α-cristobalite SiO$_{2}$(101) surface with 4.9 single silanol groups per nm², band of the Si-O stretch of OH bonded to Si (the higher in wavenumber of 2 such; 3 modes per cell) at the reacting site after the step O-SiMe3* + Sn(NMe2)4 → O-Sn(NMe2)3* + SiMe3(NMe2) (earlier: SiMe3(NMe2) binds at O-H and loses NMe2 as HNMe2), simulation cell of 1.6 nm²; r²SCAN+rVV10 (remark: such values missed their lab check in r2SCAN+rVV10; the product may have lower forms); harmonic wavenumber of the band's lowest mode: 949 cm-1; harmonic wavenumber of the band's highest mode: 973 cm-1